First-principles data

r2SCAN+rVV10 gives the (001) surface of Be(OH)2 in P-4m2 an ionization potential of 3.72 eV.
r2SCAN gives Mg2AlO5B in P2/m, No. 10 a magnetic moment of 0.00 μB/atom.
r2SCAN gives orthorhombic YF3 in Pnma a crystal density of 5.06 g/cm3, a signed distance to the hull of all other phases (positive above) of -1051 meV per atom and a cohesive energy of the solid of 6.18 eV atom⁻¹. As measured, it has a density of 5 g/cm³ (orthorhombic) and a cohesive energy of 6.14 eV per atom (heats of formation).
r2SCAN+rVV10 predicts that CaAl2O(BO3)2 in R32 has an atomic volume of 13.0 Å^3/atom.